First-principles data

Compound; Case; Functional; Remark; Adsorption energy E_ads (negative = exothermic) [eV]
CH3F adsorbed on hydroxylated anatase TiO2(001), with 4.7 terminal OH per nm²; coverage 0.78 per nm², intact; HSE06-D3//r²SCAN+rVV10; "not checked against measurements; the real surface's reconstruction is left out"; -0.38